Task: estimate the harmonic transition-state theory on optB88-vdW//rev-vdW-DF2 result for the reaction Ru(dmpd)2* → Ru(CH3C(CH)CHC(CH2)CH3)(dmpd)* + H* on Ru(0001) precovered with 5.0 H per nm² (1.59 nm² cell, dmpd: 2,4-dimethylpentadienyl) (remark: the same calculation in rev-vdW-DF2 missed its lab check on clean surfaces' barriers; the search may have missed a lower arrangement of the layer; may be too fast, as any rise to the separated fragments isn't counted).
Answer: log10 k_fwd (s⁻¹) at 200 °C 11.5, log10 k_fwd (s⁻¹) at 300 °C 11.8 and log10 k_fwd (s⁻¹) at 400 °C 12.0

Task: estimate the harmonic transition-state theory on rev-vdW-DF2 result for N₂H₄* → NH₂NH* + H* on Mo(110) already carrying 7.1 × 10¹⁴ CO/cm² (1.12 nm² cell) (remark: this method missed its lab check on clean surfaces' barriers).
Answer: log10 k_fwd (s⁻¹) at 200 °C 4.3, log10 k_fwd (s⁻¹) at 300 °C 5.9, log10 k_fwd (s⁻¹) at 400 °C 7.0 and log10 of the reverse reaction rate per site in s⁻¹ at unit coverages and 300 °C -1.4

Q: What does harmonic transition-state theory on RPBE//rev-vdW-DF2 give for dissociation of adsorbed cyclo[CCCHCH(O)CHCH] into cyclo[CCCHCCH(O)CH]* and H* on Ir(100)?
A: The log10 k_fwd (s⁻¹) at 200 °C is -0.9, the log10 k_fwd (s⁻¹) at 300 °C is 1.6, the log10 k_fwd (s⁻¹) at 400 °C is 3.4 and the log10 of the reverse reaction rate per site in s⁻¹ at unit coverages and 300 °C is 9.1.

Task: estimate the harmonic transition-state theory on r2SCAN+rVV10//rev-vdW-DF2 result for the reaction RhF6* → RhF5* + F* on Rh(111) precovered with 5.0 C2H5 per nm² (1.01 nm² cell) (remark: the same calculation in rev-vdW-DF2 missed its lab check on clean surfaces' barriers; the energy of spin polarization is rev-vdW-DF2's; the slab's lower magnetic state isn't used; may be too fast, as any rise to the separated fragments isn't counted).
Answer: log10 k_fwd (s⁻¹) at 200 °C 2.2, log10 k_fwd (s⁻¹) at 300 °C 4.2 and log10 k_fwd (s⁻¹) at 400 °C 5.6

Q: What does harmonic transition-state theory on rev-vdW-DF2 give for the reaction AlCpI* → Al(Cp)* + I* on Al-terminated D023-ZrAl3(110) (remark: this method missed its lab check on barriers)?
A: The log10 k_fwd (s⁻¹) at 200 °C is 12.4, the log10 k_fwd (s⁻¹) at 300 °C is 12.4, the log10 k_fwd (s⁻¹) at 400 °C is 12.4 and the log10 of the reverse reaction rate per site in s⁻¹ at unit coverages and 300 °C is 11.1.

Task: estimate the harmonic transition-state theory on rev-vdW-DF2 result for the reaction AlCl* + H* → Al* + HCl* on Al/Cu-terminated θ-CuAl2(101) (remark: this method missed its lab check on barriers).
Answer: log10 of the forward rate constant in s⁻¹ at 200 °C, per site at unit coverages -4.1, log10 of the forward rate constant in s⁻¹ at 300 °C, per site at unit coverages -1.1, log10 of the forward rate constant in s⁻¹ at 400 °C, per site at unit coverages 1.1 and log10 of the reverse reaction rate per site in s⁻¹ at unit coverages and 300 °C 11.5

Task: estimate the harmonic transition-state theory on RPBE//rev-vdW-DF2 result for the reaction Ni(Me-amd)2* → Ni(CH3NC(CH3)NCH2)(Me-amd)* + H* on Al/Ni-terminated NiAl(110) precovered with 12.2 Al per nm² (1.64 nm² cell, Me-amd: N,N'-dimethylacetamidinate) (remark: the surface itself rearranges; an adsorbed state may be short-lived; may be too fast, as any rise to the separated fragments isn't counted).
Answer: log10 k_fwd (s⁻¹) at 200 °C -3.1, log10 k_fwd (s⁻¹) at 300 °C -0.2 and log10 k_fwd (s⁻¹) at 400 °C 1.9

Task: estimate the harmonic transition-state theory on RPBE//rev-vdW-DF2 result for the reaction CNH2* → NH2* + C* on Co/Si-terminated CoSi2(110).
Answer: log10 k_fwd (s⁻¹) at 200 °C -3.7, log10 k_fwd (s⁻¹) at 300 °C -0.9, log10 k_fwd (s⁻¹) at 400 °C 1.1 and log10 of the reverse reaction rate per site in s⁻¹ at unit coverages and 300 °C -2.5

Q: What does harmonic transition-state theory on RPBE//rev-vdW-DF2 give for the reaction Ni(tmeda)Cl2* → Ni(tmeda)Cl* + Cl* on Ni/Si-terminated NiSi(111) precovered with 5.2 CH3 per nm² (1.54 nm² cell, tmeda: tetramethylethylenediamine) (remark: DFT didn't follow the whole path; may be too fast, as any rise to the separated fragments isn't counted; may be bound too weakly, as this method favours another spin; the reactant is unbound in this method, so this means little)?
A: The log10 k_fwd (s⁻¹) at 200 °C is -3.5, the log10 k_fwd (s⁻¹) at 300 °C is -0.6 and the log10 k_fwd (s⁻¹) at 400 °C is 1.4.

Task: estimate the harmonic transition-state theory on optB88-vdW//rev-vdW-DF2 result for the surface reaction Rh(CH₂CHCH₂)(CO)₂* → Rh(CO)₂* + CH₂CHCH₂* on the (011) face of MnP-type RhSi (lattice axes ordered b < a < c) with Si termination and 12.6 preadsorbed Si per nm² (1.58 nm² cell) (remark: the same calculation in rev-vdW-DF2 missed its lab check on clean surfaces' barriers; an adsorbed state may be short-lived; the search may have missed a lower arrangement of the layer; may be too fast, as any rise to the separated fragments isn't counted).
Answer: log10 k_fwd (s⁻¹) at 200 °C 12.0, log10 k_fwd (s⁻¹) at 300 °C 12.4 and log10 k_fwd (s⁻¹) at 400 °C 12.7

Q: What does harmonic transition-state theory on optB88-vdW//rev-vdW-DF2 give for the step CH₂CH* → CH₂* + CH* on the (001) surface of η2-CuAl (b < c < a) with Al/Cu termination (remark: the same calculation in rev-vdW-DF2 missed its lab check on barriers)?
A: The log10 k_fwd (s⁻¹) at 200 °C is -5.6, the log10 k_fwd (s⁻¹) at 300 °C is -2.3, the log10 k_fwd (s⁻¹) at 400 °C is 0.0 and the log10 of the reverse reaction rate per site in s⁻¹ at unit coverages and 300 °C is -2.9.